Q: What does r²SCAN give for MgTl<sub>2</sub>SiTe<sub>2</sub>Se<sub>2</sub> in C2?
A: The average distance between Te and its 2 nearest neighbours is 2.686 Å and the average distance between Se and its 2 nearest neighbours is 2.445 Å.

Q: What does HSE give for Ga<sub>2</sub>TeSe<sub>2</sub> in P1?
A: The average distance between Te and its 2 nearest neighbours is 2.645 Å.

Task: estimate the rev-vdW-DF2 result for Ge<sub>4</sub>TeS<sub>3</sub>Se<sub>4</sub> in P1.
Answer: average distance between Te and its 2 nearest neighbours 2.575 Å

Q: What does HSE give for Cs<sub>4</sub>Au<sub>2</sub>Cu<sub>2</sub>TeSe<sub>2</sub>S in P1 (remark: doubtful: two programs disagree under PBEsol)?
A: The average distance between Te and its 2 nearest neighbours is 2.535 Å.